We ran HSE06 ΔSCF on r²SCAN geometries on the lithium–zinc complex ($\mathrm{Li_{i}}$–$\mathrm{Zn_{Ga}}$) in zinc blende GaAs (charge 0, atom: As with 3 Ga at 2.45 to 2.47 Å, 1 Li at 2.46 Å and 1 Zn at 2.50 Å, 2.5 Å from the defect) (remark: such values missed their lab check; one k-point can split like atoms by about 0.3 eV) and found that its As 3d binding energy shift with respect to the pristine bulk is -0.14 eV.